First-principles data

* the gas-phase dissociative ionization e⁻ + TaCl4(NSi2H6) → TaCl3(NSi2H6)⁺ + Cl + 2 e⁻: ωB97M-V//ωB97X-D3(BJ) (remark: not checked against measurements) 0 K thermochemical limit for the reaction 10.31 eV
* dissociation of adsorbed CH3CHCH into adsorbed CH3CCH and H on Ru(10-11): optB88-vdW//rev-vdW-DF2 (remark: not checked against measurements) surface reaction energy ΔE, each adsorbate in its own cell -0.58 eV
* 3C-SiC (F-43m) with Al on 6.25% of the Si sites (3.0×10²¹ cm⁻³), periodic array of neutral dopants, at the undoped r2SCAN lattice, no spin-orbit coupling: HSE06 on r2SCAN geometries (remark: this method missed its lab check) optical m* for p-type carriers 0.728 m_e, bare free-carrier plasmon energy 2.39 eV
* α-cristobalite SiO2(101) with 4.9 single silanols per nm², band of the O-H stretch of OH bonded to Hf and Si (one mode per cell) at the reacting site after the step Hf-O-H* + SiH3(NiPr2) → Hf-O-SiH3* + HNiPr2 (earlier: HfCl4 binds at O-H and loses Cl as HCl, then H2O replaces the grafted group's Cl with OH, releasing HCl (three times)), 1.6 nm² cell: r2SCAN+rVV10 (remark: not checked against measurements; the product may have lower forms) IR intensity per cell with the field normal to the surface 14 km/mol
* gas-phase reaction BH2(SiH3) → BH(SiH3) + H: a collision-limit estimate on PBE0-D3(BJ) (remark: not checked against measurements) upper-bound log10 k(p→∞) at 200 °C, with k in s⁻¹ -28.3, upper-bound log10 k(p→∞) at 300 °C, with k in s⁻¹ -20.4, upper-bound log10 k(p→∞) at 400 °C, with k in s⁻¹ -14.8
* N–W pair (neutral atoms, isolated), lowest electronic state found, classical scattering, repulsive part of the potential, vs. center-of-mass energy: scalar-relativistic CCSD(T) (remark: not checked against measurements; less sure, as one determinant describes the pair poorly) transport cross-section σtr at E = 300 eV 1.66 Å², transport cross-section σtr at E = 1000 eV 0.855 Å², transport cross-section σtr at E = 3000 eV 0.409 Å²
* one Rh atom on free-standing pristine monolayer 1H-NbS2, where it lands: rev-vdW-DF2 (remark: the same calculation in r2SCAN+rVV10 missed its lab check) vertical distance from the sheet midplane 2.12 Å
* non-polar orthorhombic (Pbcn) HfO2 with Ga on 12.5% of the cation sites and Nb on 12.5% of the cation sites, stress-free, one quasi-random Hf24Ga4Nb4O64 cell: r²SCAN (remark: not checked against measurements) smallest pseudocubic lattice constant 4.852 Å, second-longest pseudocubic lattice parameter 5.150 Å, pseudocubic long-axis length 5.701 Å